Simulation summary

Sc4AsSb2Bi (space group P2/m, monoclinic) by HSE06 (remark: doubtful: it includes the strain energy of another functional's geometry) => formation energy -1.1 eV per atom
Hf3TaNi4 (space group P4/mmm, tetragonal) by MACE-MPA-0 (machine-learned potential) => formation energy -0.3 eV per atom
Nb8Rh (space group Fmmm, orthorhombic) by MACE-MPA-0 (machine-learned potential) => formation energy -0.1 eV per atom
TiRuPtAl (space group I-4m2, tetragonal) by SevenNet-0 (machine-learned potential) (remark: doubtful: it relaxed to a cell whose proportions differ from the given one's by over 8%) => formation energy -1.0 eV per atom